Calculated properties

Formula	Functional	Distance to the nearest Ir atom (at its lowest site) [Å]	Height above the clean surface's outermost atom (at its lowest site) [Å]	Bader charge (at its lowest site) [e]	Magnitude of its Hirshfeld spin moment (at its lowest site) [μB]	Energy in the hcp hollow less that in the fcc hollow [eV]
a single Sn adatom on Ir(111)	r²SCAN+rVV10	2.69	2.22	0.68	0.00	0.004